Calculated properties

[GFN1-xTB (tight binding)] Ga4Al2SbAs5 [P3m1]: bulk modulus = 59 GPa
[HSE06] YIn2N3 [P-3m1]: calculated smallest direct gap = 1.747 eV
[PBE] AsSbSeTe2, two-dimensional crystal: electron affinity = 4.31 eV
[HSE06@PBE] ordered InTe0.5Se0.25S0.25 [P3m1]: calculated band gap = 0.47 eV
[r2SCAN+rVV10] BiSbSeTe2 [R3m]: volume = 32.1 Å³ per atom
[rev-vdW-DF2] Mn2Sb2Te5 [P-3m1]: formation energy = -0.05 eV per atom
[PBEsol] Y2CdSe4 [P3m1], at 1.5 GPa: change in volume = -3.192 %
[SevenNet-0 (machine-learned potential)] Ba2Ag2PAs [P-6m2]: elastic constant C44 = 17.77 GPa
[r2SCAN] B5P3Sb2 [R3m]: lattice constant a = 3.418 Å, lattice constant c = 42.04 Å, density = 4.574 g/cm³, mean distance to the nearest neighbour = 2.007 Å
[vdW-DF-cx] ZnSiO3 [R32]: calculated smallest direct gap = 3.797 eV
[LAK] MgO [Fm-3m], +3% biaxial strain in the (111) plane: calculated band gap = 5.23 eV; vs measured: unstrained MgO (NaCl type, Fm-3m): band gap = 8.0 eV
[revPBE] SrYIr4C4 [F222]: calculated band gap = 0.00 eV
[PBE+U] Na2SnCr3O8 [P63mc]: volume = 11.7 Å³ per atom
[PET-MAD-S 1.6+D3(BJ) (machine-learned potential)] wolframite-type ScTaO4 [P2/c], -1.5% biaxial strain in the (001) plane (remark: without LO-TO splitting): highest zone-center phonon = 829 cm⁻¹
[PW91] ordered Ga0.5Al0.5N [R3m]: hole mass (harmonic mean over directions) = 0.485 m_e
[SCAN] K2AgRuF6 [Fm-3m]: density of states within about 0.2 eV of the Fermi level = 0.758 states/eV per atom, spin polarisation near the Fermi level = -100 %, largest spin moment on one atom = 0.848 μB
[PET-OMAD-S (machine-learned potential)] LiIn2Ge2 [I41/amd]: formation energy = 0.04 eV per atom
[rev-vdW-DF2] MoReS4 [Cm]: formation energy = -0.73 eV per atom
[PBEsol] ordered WGe0.5Si0.5O4 [C2/m]: density of states within about 0.4 eV of the Fermi level = 0.310 states/eV per atom
[PBE] BiAl3O6 [R3]: elastic constant C13 = 81.78 GPa, elastic constant C33 = 291.8 GPa, elastic constant C44 = 73.09 GPa, Poisson's ratio (Hill average) = 0.285, longitudinal speed of sound in a polycrystal = 6.799 km/s, transverse speed of sound in a polycrystal = 3.731 km/s
[EAM (force field)] CoCuAl2 [Cmme], -1.5% biaxial strain in the (001) plane (remark: doubtful: it relaxed to a cell whose proportions differ from the given one's by over 8%): volume = 13.9 Å³ per atom
[PBEsol] TaNb5N6 [Cm]: density of states within about 0.4 eV of the Fermi level = 0.209 states/eV per atom
[PET-MAD-S 1.6 (machine-learned potential)] ordered Ge0.25Si0.75 [P3m1]: volume = 20.8 Å³ per atom
[PBE+U] Li3MgNi4O8 [R-3m]: volume = 8.9 Å³ per atom